DFT results

We ran HSE06-D3(BJ)//r2SCAN+rVV10 on the etch step (*O)Si(OH)3 + H2O(g) → *OH + Si(OH)4(g) (H2O breaking the last Si-O back bond; once the site has reacted with 2 H2O) on noncrystalline SiO₂ surface with 4.1 OH per 100 Å² (scission of the 1.63 Å bond at the Si with starting Si-O bonds of 1.62, 1.63, 1.63 and 1.63 Å, in-plane cell area 1.45 nm²) (remark: one patch of a glass that a learned potential made; one site of one small amorphous model; the surface is metastable, as it has a lower form) and found that its theoretical E_gap (thin slab, incl. surface states, before reaction) is 7.37 eV, its E_HOMO − E_vac of the slab before reaction is -8.79 eV, its vacuum-referenced lowest unoccupied eigenvalue of the slab prior to the step is -1.41 eV, its theoretical band gap of the thin slab at the transition state, including surface states is 7.19 eV, its theoretical HOMO–LUMO gap of the thin slab after the step (including surface states, any gaseous product removed) is 7.34 eV and its top of the slab's occupied states relative to vacuum at the end of the step, with any evolved gas removed is -8.91 eV.
When a (111) slab of Al₂Pt (space group Fm3̄m) (fluorite-type structure, 17.0 Å slab, relaxed in the 1×1 cell, cut between atomic planes 1.70 Å apart, with Al outermost on both sides, for the outermost Al atom) is calculated with r2SCAN, the outward displacement from the ideal bulk position is -0.27 Å, the lateral atomic relaxation from the bulk-truncated position is 0.00 Å, the Bader effective charge Q is 1.70 e and the shortest aluminum-platinum distance is 2.486 Å.
When Si₂H₆ adsorbed on hydroxylated m-HfO₂(1̄11), 2.3 terminal + 2.3 bridging OH nm⁻² (adsorbed without dissociation, 0.76/nm²) is calculated with rev-vdW-DF2//r2SCAN+rVV10 (remark: not checked against measurements), the E_ads (negative for stable adsorption) is -0.47 eV.
We ran harmonic transition-state theory on rev-vdW-DF2 on the reaction (CH3)3CNH2* → CH3C(CH2)(CH3)NH2* + H* on Ru(0001) (remark: this method missed its lab check on barriers) and found that its log₁₀ of the forward rate constant k_f (s⁻¹) at 200 °C is 7.8, its log₁₀ of the forward rate constant k_f (s⁻¹) at 300 °C is 8.6, its log₁₀ of the forward rate constant k_f (s⁻¹) at 400 °C is 9.2, its log10 of the backward rate constant in site⁻¹ s⁻¹ at 300 °C and unit coverages is 5.7 and its common logarithm of the reaction probability per molecule striking the surface from the gas at 300 °C is 0.0.